{"formula": "amorphous SiO2 with 4.1 OH/nm²", "case": "reaction [C4H9O3P]H* + MoO2Cl2 → [C4H9O3P]MoO2Cl* + HCl at a full inhibitor layer of butylphosphonic acid (bound by BuPO3H2 + OH* → PC4H10O3* + H2O; 3.4 per nm²), less one molecule per cell,, 1.45 nm² surface unit cell, gas-phase pressure of 10 Pa", "xc": "transition-state theory on rev-vdW-DF2//r2SCAN+rVV10", "remark": "not checked against measurements; a chelated product may be lower; one patch of a glass that a learned potential made; the slab has a lower form; with estimated vibrations", "kB T² d ln k_des/dT for the gaseous product at 400 °C [eV]": 0.30, "log10 of the desorption rate constant of the gaseous product in s⁻¹ at 400 °C": 12.8}
{"formula": "Cl-covered Si(001)-2×1", "case": "reaction AsH3(g) + Cl* → AsH2* + HCl(g) (exchange with a surface group; the two bonds swap partners) at a surface Si atom, 2.36 nm² cell", "xc": "HSE06-D3(BJ)//r2SCAN+rVV10", "remark": "its k-points omit Γ, so the gap may be too wide", "computed thin-slab band gap including surface states before the reaction [eV]": 2.29, "slab HOMO energy vs. vacuum before reaction [eV]": -6.68, "E_LUMO − E_vac of the slab before reaction [eV]": -4.40, "computed final-state band gap Eg of the thin slab (with surface states, without any gas-phase product) [eV]": 2.29, "E_HOMO (slab, vs. vacuum, after reaction, any gas product removed) [eV]": -6.59, "E_LUMO of the reacted slab vs. vacuum (any gas-phase product removed) [eV]": -4.30}
{"formula": "amorphous InGaZnO4 of low density (4.75 g/cm³)", "case": "Zn atom (bonded to 4 O at 1.91 to 2.06 Å), defect-free, quenched sample 5", "xc": "LAK on r2SCAN geometries", "remark": "such values missed their lab check; a learned potential made the glass", "⁶⁷Zn quadrupole coupling constant (C_Q) [MHz]": -19.1}
{"formula": "bare Cu(111) surface", "case": "O atom (bonded to 3 Cu of the surface) of adsorbed atomic O, at a coverage of 1.14/nm²", "xc": "r2SCAN ΔSCF on r2SCAN+rVV10 geometries", "O 1s core-level binding energy relative to EF (calibrated against one experimental peak) [eV]": 528.68}
{"formula": "atomic H adsorbed on TiN(111), with a full layer of O in the places of the next N, and H on one O in three", "case": "coverage 1.08 per nm²", "xc": "RPBE", "remark": "not checked against measurements; an idealized termination; at best metastable, as a reacted form is lower in r2SCAN+rVV10", "E_ads (negative for stable adsorption) [eV]": -1.70, "adsorption energy with respect to 1/2 H2(g) [eV]": 0.59}
{"formula": "reaction Al(acac)(CH3)* → Al(acac)* + CH3* on Mo(321)", "case": "acac: acetylacetonate", "xc": "harmonic transition-state theory on RPBE//rev-vdW-DF2", "log10 of the rate constant of the forward reaction in s⁻¹ at 200 °C": 10.2, "log10 of the rate constant of the forward reaction in s⁻¹ at 300 °C": 10.6, "log10 of the rate constant of the forward reaction in s⁻¹ at 400 °C": 10.9, "log10 of the site-normalized backward rate constant in s⁻¹ at unit coverages, 300 °C": 4.2}
{"formula": "polar orthorhombic Hf0.5Zr0.5O2 (space group 29) with cation-site Y at 6.25% and compensating O vacancies on 1.56% of the O sublattice", "case": "(111) film, -1% epitaxial strain, one Hf15Zr15Y2O63 SQS supercell", "xc": "DFT (LDA)", "remark": "not checked against measurements", "mean static dielectric constant at fixed strain": 22.3, "κ along the surface normal of the film (static, fixed strain)": 22.5, "average ion-clamped dielectric constant ε∞": 5.25, "static dielectric constant along the long a axis at fixed strain": 19.4, "static dielectric tensor component ε22 at constant strain": 23.7, "clamped static relative permittivity along the polar axis c": 23.8}
{"formula": "amorphous oxide with a metal composition of In:Ga:Zn = 4:1:1", "case": "O atom (neighbours Ga at 1.89 Å (which has 4 O), Zn at 2.08 Å (4 O), In at 2.14 Å (6 O), In at 2.40 Å (6 O)), quenched sample no. 3, free of defects, convolved with a 1 eV broadening function, energies calibrated on the observed peak of ZnO", "xc": "r2SCAN with a full core hole", "remark": "not checked against measurements; a learned potential made the glass", "O K-edge absorption cross section at the 1st of 2 peaks [Mb]": 1.50, "O K-edge XAS peak cross-section (peak 2 of 2) [Mb]": 0.53}
{"formula": "the gas-phase dissociation WCl2(OH) → WCl(OH) + Cl", "xc": "ωB97M-V//ωB97X-D3(BJ)", "remark": "not checked against measurements; a ground state's spin is unsure", "bond dissociation energy at 0 K [eV]": 4.12}
{"formula": "process CoHCl2(g) + e⁻ → CoHCl(g) + Cl⁺(g) + 2e⁻", "xc": "CCSD(T)//ωB97X-D3(BJ)", "remark": "not checked against measurements; spin-contaminated", "thermochemical threshold at 0 K [eV]": 15.71}
{"formula": "amorphous In-Zn-O with In:Zn = 1:1", "case": "Zn atom (neighbours O at 1.95, 1.98 and 2.12 Å; H at 1.63 Å; nearest metal In at 2.95 Å; 1.63 Å from the defect) at an O vacancy holding one H (charge +1; as H on metal; the missing O was bonded to 1 In and 3 Zn; nearest metals Zn at 1.9 Å, Zn at 2.0 Å, Zn at 2.1 Å, Zn at 2.7 Å and In at 3.0 Å)", "xc": "LAK ΔSCF on r2SCAN geometries", "remark": "not checked against measurements; a learned potential made the glass; includes a lasting rearrangement of the glass; without the cell's charged background, about 0.2 eV higher per unit of positive charge", "Zn 2p chemical shift in binding energy, referenced to the average of all Zn sites in the defect-free film [eV]": 0.23}
{"formula": "amorphous In2O3", "case": "In atom (bonded to 5 O at 2.12 to 2.18 Å), pristine, quenched model 1", "xc": "DFT (r2SCAN)", "remark": "such values missed their lab check, which had only other elements; a learned potential made the glass; the sign means little, as η is near 1", "quadrupole coupling constant C_Q of ¹¹⁵In [MHz]": 145, "electric field gradient asymmetry parameter": 0.97}
{"formula": "anatase (O2Ti)", "case": "point defect Cu_Ti, charge +2, spin 5/2, about Cs symmetry, nucleus: O with 2 Ti at 1.92 to 1.95 Å and 1 Cu at 1.98 Å, 1.98 Å from the atom with the most spin, mean of 2 alike", "xc": "PBEsol on HSE06 geometries", "remark": "a lower, rearranged state exists", "¹⁷O Fermi contact term [MHz]": -13.0, "anisotropic part b of the ¹⁷O hyperfine interaction (A∥ = a_iso + 2b) [MHz]": -4.41, "oxygen-17 quadrupole coupling constant (QCC) [MHz]": -4.19, "net spin within the atom's Voronoi cell [electrons]": 0.190}
{"formula": "B19 IrW", "xc": "LAK", "remark": "not checked against measurements", "AFS (sum of spin-up and spin-down) [Å⁻²]": 38.9, "mean Fermi velocity vF [×10⁵ m/s]": 6.81, "N(EF) [states/(eV atom)]": 0.582}
{"formula": "reaction Ru(EtCp)2* → Ru(EtCp)* + (EtCp)* on Ru(0001) precovered with 7.5 NH per nm²", "case": "in-plane cell area 1.59 nm²", "xc": "harmonic transition-state theory on RPBE//rev-vdW-DF2", "remark": "a lower path, on which other bonds change too, may exist; the path may rise further; only an estimate, as no saddle converged; may be too fast, as any rise to the separated fragments isn't counted", "log₁₀ of the reaction probability per gas-surface collision at 300 °C, without blocking by the layer": -37.3}
{"formula": "gas-phase dissociation GeCl3(OSiMe3) → GeCl2(OSiMe3) + Cl", "xc": "B2GP-PLYP-D3(BJ)//ωB97X-D3(BJ)", "remark": "not checked against measurements", "bond dissociation energy at 0 K [eV]": 3.89}